Calculated properties

Ti2SnN, (11-20) film, slab thickness of about 8 Å, indexed in the ordered cell, Sn atoms nearest the surface replaced with Pb
functional: DFT-PBEsol
density of states within about 0.2 eV of the Fermi level: 0.655 states/eV per atom

Rb2CdSbH (space group P21/m), (010) surface, 7.1 Å film
functional: HISS+SOC
calculated smallest direct gap: 1.625 eV

Sc5InAl2 (space group I4/mcm), neutral In_Sc (12-fold site), 32-site supercell, all Δμ = 0 relative to the elemental phases
functional: DFT-PBEsol
formation energy: 0.29 eV

YScAs (space group P4/nmm), (100) surface, 10.2 Å film
functional: MS-PBEl
remark: doubtful: it includes the strain energy of another functional's geometry
surface energy: 1.14 J/m2